Computed values

InMg2SrGe (I4mm, #107), (100) slab, slab thickness = 9.1 Å / PBEsol (remark: doubtful) / average DOS within approximately ±0.2 eV of the Fermi level: 0.405 states/eV per atom